Computed values

| crystal | symmetry | experimental value | functional | result |
|---|---|---|---|---|
| Pb3Ti2O7 | I4/mmm | - | r2SCAN shifted to the HSE06 gap | refractive index at long wavelengths 2.58; electronic permittivity 6.67; refractive index at 589 nm 2.72; birefringence at long wavelengths 0.013; birefringence at 589 nm 0.031; Abbe number 15 |
| C8H17NO8 | P-1 | - | r2SCAN+rVV10 shifted to the HSE06 gap | refractive index at long wavelengths 1.56; electronic permittivity 2.44; refractive index at 589 nm 1.57; birefringence at long wavelengths 0.040; birefringence at 589 nm 0.042; Abbe number 70 |
| zinc blende CuBr | - | refractive index = 2.116 (at 589 nm, 298 K), electronic permittivity = 4.08 (square of refractive index) | r2SCAN shifted to the HSE06 gap | refractive index at long wavelengths 2.11; electronic permittivity 4.46; refractive index at 589 nm 2.28; onset of direct absorption at 1 per μm 2.21 eV; calculated onset above band gap 0.01 eV; onset of direct absorption at 10 per μm 4.30 eV |
| SiOF2 | Pbcm | - | r2SCAN+rVV10 shifted to the HSE06 gap | refractive index at long wavelengths 1.40; electronic permittivity 1.97; refractive index at 589 nm 1.41; birefringence at long wavelengths 0.022; birefringence at 589 nm 0.023; Abbe number 110 |
| RbCmO2 | R-3m | - | r2SCAN shifted to the HSE06 gap | refractive index at long wavelengths 1.95; electronic permittivity 3.81; refractive index at 589 nm 2.00; birefringence at long wavelengths 0.106; birefringence at 589 nm 0.122; Abbe number 26 |
| RbCdAlF6 | Imma | - | r2SCAN shifted to the HSE06 gap | refractive index at long wavelengths 1.43; electronic permittivity 2.05; refractive index at 589 nm 1.44; birefringence at long wavelengths 0.008; birefringence at 589 nm 0.008; Abbe number 96 |
| Tl2InPuBr8 | P2/m | - | r2SCAN+rVV10 shifted to the HSE06 gap | refractive index at long wavelengths 1.92; electronic permittivity 3.69; refractive index at 589 nm 1.97; birefringence at long wavelengths 0.126; birefringence at 589 nm 0.146; Abbe number 24 |
| Sr3CdBr8 | C222 | - | r2SCAN+rVV10 shifted to the HSE06 gap | refractive index at long wavelengths 1.73; electronic permittivity 2.99; refractive index at 589 nm 1.76; birefringence at long wavelengths 0.015; birefringence at 589 nm 0.017; Abbe number 32 |
| Rb2Ti4H3F21 | P-1 | - | r2SCAN shifted to the HSE06 gap | refractive index at long wavelengths 1.48; electronic permittivity 2.19; refractive index at 589 nm 1.49; birefringence at long wavelengths 0.015; birefringence at 589 nm 0.016; Abbe number 51 |
| Ba2LaAlTe5 | Cmc2_1 | - | r2SCAN+rVV10 shifted to the HSE06 gap | refractive index at long wavelengths 2.62; electronic permittivity 6.89; refractive index at 589 nm 2.93; birefringence at long wavelengths 0.056; birefringence at 589 nm 0.169; onset of direct absorption at 1 per μm 1.92 eV |
| NaAgPbF6 | P4_2nm | - | r2SCAN shifted to the HSE06 gap | refractive index at long wavelengths 1.66; electronic permittivity 2.76; refractive index at 589 nm 1.83; birefringence at long wavelengths 0.046; birefringence at 589 nm 0.130; onset of direct absorption at 1 per μm 2.30 eV |
| CaCoN3 | C2/m | - | r2SCAN shifted to the HSE06 gap | refractive index at long wavelengths 2.64; electronic permittivity 6.98; refractive index at 589 nm 3.01; birefringence at long wavelengths 1.507; birefringence at 589 nm 2.162; onset of direct absorption at 1 per μm 1.89 eV |
| Rb2ZrSi3O9 | P6_3/m | - | r2SCAN shifted to the HSE06 gap | refractive index at long wavelengths 1.64; electronic permittivity 2.68; refractive index at 589 nm 1.65; birefringence at long wavelengths 0.026; birefringence at 589 nm 0.028; Abbe number 61 |
| KRaY(BO3)2 | R3m | - | r2SCAN shifted to the HSE06 gap | refractive index at long wavelengths 1.73; electronic permittivity 2.98; refractive index at 589 nm 1.75; birefringence at long wavelengths 0.056; birefringence at 589 nm 0.059; Abbe number 59 |
| SrPb2Br6·5H2O | C2/c | - | r2SCAN shifted to the HSE06 gap | refractive index at long wavelengths 1.95; electronic permittivity 3.79; refractive index at 589 nm 2.01; birefringence at long wavelengths 0.028; birefringence at 589 nm 0.034; Abbe number 20 |
| N3S3F3 | R-3 | - | r2SCAN+rVV10 shifted to the HSE06 gap | refractive index at long wavelengths 1.79; electronic permittivity 3.20; refractive index at 589 nm 1.82; birefringence at long wavelengths 0.124; birefringence at 589 nm 0.135; Abbe number 34 |
| KNa2AcBr6 | R3 | - | r2SCAN+rVV10 shifted to the HSE06 gap | refractive index at long wavelengths 1.71; electronic permittivity 2.94; refractive index at 589 nm 1.75; birefringence at long wavelengths 0.008; birefringence at 589 nm 0.008; Abbe number 34 |
| BaLaFeO4 | Pnma | - | r2SCAN+U shifted to the HSE06 gap | refractive index at long wavelengths 2.08; electronic permittivity 4.33; refractive index at 589 nm 2.14; birefringence at long wavelengths 0.026; birefringence at 589 nm 0.034; Abbe number 23 |
| CrAm2SbO7 | Imma | - | r2SCAN+U shifted to the HSE06 gap | refractive index at long wavelengths 2.17; electronic permittivity 4.71; refractive index at 589 nm 2.30; birefringence at long wavelengths 0.066; birefringence at 589 nm 0.097; onset of direct absorption at 1 per μm 2.56 eV |
| PtPuBr6 | C2/m | - | r2SCAN+rVV10 shifted to the HSE06 gap | refractive index at long wavelengths 2.84; electronic permittivity 8.07; birefringence at long wavelengths 1.537; birefringence at 589 nm 2.167; onset of direct absorption at 1 per μm 1.18 eV; calculated onset above band gap 0.02 eV |
| CsCoMnCl6 | C2 | - | r2SCAN+U+rVV10 shifted to the HSE06 gap | refractive index at long wavelengths 1.84; electronic permittivity 3.38; refractive index at 589 nm 2.15; birefringence at long wavelengths 0.162; birefringence at 589 nm 0.446; onset of direct absorption at 1 per μm 1.67 eV |
| PdTaF6 | I4/mmm | - | r2SCAN shifted to the HSE06 gap | refractive index at long wavelengths 1.46; electronic permittivity 2.15; refractive index at 589 nm 1.49; birefringence at long wavelengths 0.005; birefringence at 589 nm 0.001; Abbe number 26 |
| ZnAt2 | P4_2/nmc | - | r2SCAN+rVV10 shifted to the HSE06 gap | refractive index at long wavelengths 2.33; electronic permittivity 5.41; refractive index at 589 nm 2.52; birefringence at long wavelengths 0.016; birefringence at 589 nm 0.026; onset of direct absorption at 1 per μm 2.24 eV |
| AgBiSeS | P6_3mc | - | r2SCAN+rVV10 shifted to the HSE06 gap | refractive index at long wavelengths 3.52; electronic permittivity 12.4; refractive index at 589 nm 4.72; birefringence at long wavelengths 0.360; birefringence at 589 nm 0.780; onset of direct absorption at 1 per μm 1.60 eV |
| RbNa2BO3 | Pmmn | - | r2SCAN shifted to the HSE06 gap | refractive index at long wavelengths 1.58; electronic permittivity 2.48; refractive index at 589 nm 1.59; birefringence at long wavelengths 0.037; birefringence at 589 nm 0.040; Abbe number 57 |
| Ba4Mg(CN2)4F2 | P2_1/c | - | r2SCAN shifted to the HSE06 gap | refractive index at long wavelengths 1.90; electronic permittivity 3.60; refractive index at 589 nm 1.94; birefringence at long wavelengths 0.112; birefringence at 589 nm 0.124; Abbe number 33 |
| CsRb2CdBr5 | I4/mcm | - | r2SCAN+rVV10 shifted to the HSE06 gap | refractive index at long wavelengths 1.73; electronic permittivity 3.00; refractive index at 589 nm 1.77; birefringence at long wavelengths 0.016; birefringence at 589 nm 0.018; Abbe number 32 |
| YbBr3 | R-3 | - | r2SCAN+rVV10 shifted to the HSE06 gap | refractive index at long wavelengths 1.98; electronic permittivity 3.94; refractive index at 589 nm 2.21; birefringence at long wavelengths 0.006; birefringence at 589 nm 0.008; onset of direct absorption at 1 per μm 2.53 eV |
| FrCuInF6 | Imma | - | r2SCAN shifted to the HSE06 gap | refractive index at long wavelengths 1.48; electronic permittivity 2.20; refractive index at 589 nm 1.49; birefringence at long wavelengths 0.048; birefringence at 589 nm 0.052; Abbe number 74 |
| PbC2O4·2H2O | Pnma | - | r2SCAN+rVV10 shifted to the HSE06 gap | refractive index at long wavelengths 1.75; electronic permittivity 3.05; refractive index at 589 nm 1.78; birefringence at long wavelengths 0.024; birefringence at 589 nm 0.029; Abbe number 35 |
| LiTlZnTe2 | C2/m | - | r2SCAN+rVV10 shifted to the HSE06 gap | refractive index at long wavelengths 2.92; electronic permittivity 8.50; refractive index at 589 nm 3.44; birefringence at long wavelengths 0.228; birefringence at 589 nm 0.419; onset of direct absorption at 1 per μm 2.19 eV |
| EuHAt | P4/nmm | - | r2SCAN+rVV10 shifted to the HSE06 gap | refractive index at long wavelengths 2.21; electronic permittivity 4.89; refractive index at 589 nm 2.34; birefringence at long wavelengths 0.024; birefringence at 589 nm 0.025; onset of direct absorption at 1 per μm 2.86 eV |